Computed values

| Crystal | Space group | Case | experiment | Method | Remark | Result |
|---|---|---|---|---|---|---|
| ReS22TaW5 | P1, No. 1 | - | - | r2SCAN with independent particles and HSE06's gap, where absorption reaches 1 per μm | by direct transitions alone, 0.47 eV above the indirect gap | absorption onset (α = 1 μm⁻¹) 2.40 eV |
| CuPtO2 | I-4m2 | - | - | r2SCAN+U | - | shear modulus 44 GPa; Young's modulus 123 GPa |
| Cd2Ge2AsP3 | P2221 | - | - | G0W0 with spin-orbit coupling | - | theoretical band gap E_g 1.29 eV |
| CuBeCoO3 | R3m | - | - | r2SCAN+U | - | bulk modulus B 208 GPa |
| Cu2LiMn5Te8 | P-4m2, No. 115 | - | - | DFT-r2SCAN | - | enthalpy of formation -0.44 eV/atom |
| IMo2 | P-3m1, No. 164 | - | - | DFT-r2SCAN | - | enthalpy of formation 1.33 eV/atom |
| BeF4Mg | Cmcm, No. 63 | - | - | r2SCAN+rVV10 | - | lowest optic-mode frequency ω_opt,min 148 cm-1; max. Gamma-point phonon frequency (incl. LO/TO splitting) 1007 cm-1; total hyperbolic bandwidth 558 cm-1; wavenumber of the lowest infrared-active vibration 148 cm-1 |
| CaCoO3 | Pnma, No. 62 | - | - | DFT-r2SCAN | - | theoretical band gap E_g 0.09 eV |
| Li10Au3Zn4GaAl2As10 | C222 | (111) surface | - | DFT-r2SCAN | - | specific surface energy 0.53 J/m² |
| body-centered tetragonal niobium dioxide | I4_1/a, No. 88 | - | shear modulus 97.19 GPa (tetragonal, 296 K, Hill average from single-crystal constants, ultrasonic pulse) | DFT-r2SCAN | - | shear modulus 91 GPa; Young's modulus 242 GPa |
| BiSb | P63mc | - | BiSb (R-3m): density 8.392 g/cm³ (284.15 K, specific gravity of Bi-Sb alloy) | r2SCAN+rVV10 | - | ρ 6.27 g cm⁻³; energy relative to the most stable decomposition products 157 meV atom⁻¹; cohesive energy per atom 2.51 eV/atom |
| TmTa5B12 | P6/mmm | - | - | anisotropic Eliashberg theory in r2SCAN | - | anisotropic Migdal–Eliashberg critical temperature T_c calculated with r²SCAN 2.8 K |
| Cu3GaIn2Se6 | C2, No. 5 | - | - | DFT-r2SCAN | - | ρ 5.65 g cm⁻³; energy relative to the most stable decomposition products 4 meV atom⁻¹; cohesive energy per atom 3.43 eV/atom |
| B2N8Ti9 | R-3m, No. 166 | - | - | DFT-r2SCAN | - | ρ 5.29 g cm⁻³; energy relative to the most stable decomposition products 15 meV atom⁻¹; cohesive energy per atom 6.68 eV/atom; N(E_F) 0.38 per eV per atom |
| MgNiO2(100) surface | I4_1/amd, No. 141 | - | - | r2SCAN+U | - | specific surface energy 1.12 J/m² |
| Pd3Pt5Se8 | P2/m, No. 10 | - | - | DFT-HSE06 | - | enthalpy of formation -0.49 eV/atom |
| AgTaI6 | R-3 | - | - | r2SCAN+rVV10 | - | bulk modulus B 24 GPa |
| Ti4Al2CO | P-3m1 | - | - | DFT-r2SCAN | - | magnetization M 0.00 μB/atom |
| O15SbV5 | P4/n, No. 85 | - | - | r2SCAN+rVV10 | - | enthalpy of formation -2.29 eV/atom |
| RbZn13 | Fm-3c, No. 226 | - | - | DFT-r2SCAN | - | shear modulus 59.9 GPa; Young's modulus 142 GPa |
| Ag5CrGa5Mn4Te15 | Cm, No. 8 | temperature: 300 | - | DFT-r2SCAN | - | fractional four-phonon contribution to the inverse lifetime of heat-carrying phonons at 300 K from Boltzmann transport theory at the r2SCAN level 17.3 %; mean free path above which phonons carry half of the heat at 300 K (Boltzmann transport, r²SCAN) 72.9 nm |
| AlBeCrSe4 | Imma, No. 74 | - | - | DFT-r2SCAN | - | magnetization M 0.00 μB/atom |
| Be15LiPd2 | P3m1, No. 156 | - | - | DFT-r2SCAN | - | magnetization M 0.00 μB/atom |
| SrPd2Al2 | I4/mmm | - | - | DFT-r2SCAN | - | magnetization M 0.00 μB/atom |
| InSn2Y | P4/mmm, No. 123 | - | - | DFT-PBEsol | - | shear modulus 24 GPa; Young's modulus 64 GPa |
| LuAlMoO6 | Pna21 | - | - | r2SCAN+U | - | volume 10.7 Å³ per atom |
| MgMnO3 | R-3, No. 148 | start: r²SCAN | - | G0W0 from r2SCAN | - | fundamental gap from single-shot GW on top of r²SCAN 3.74 eV; minimum spin-conserving direct band gap (r2SCAN+G0W0) 3.86 eV; CBM spin splitting (G0W0, r²SCAN starting point) 0.07 eV; exchange splitting of the valence band maximum from G₀W₀ on top of r²SCAN 0.82 eV |
| CdS2Ta | P6_3/mmc, No. 194 | - | - | rev-vdW-DF2 | - | magnetization M 0.00 μB/atom |
| palladium diphosphide (PdP2) | Pa-3, No. 205 | temperature: 600, bands: hse06 | - | Boltzmann transport with scattering in proportion to the density of states (r2SCAN's bands fitted to HSE06's, with spin-orbit coupling) | - | S (undoped, T = 600 K, τ⁻¹ ∝ DOS) -94 μV/K |
| cubic Laves phase Cr2Ta | - | - | - | DFT (LDA) | - | bulk modulus B 276 GPa |
| oP10-chromium tetraboride | - | - | - | DFT-r2SCAN | - | shear modulus 280 GPa; Young's modulus 632 GPa |
| Ag2LiS4V | Pmn2_1, No. 31 | - | - | DFT-HSE06 | - | theoretical band gap E_g 1.58 eV |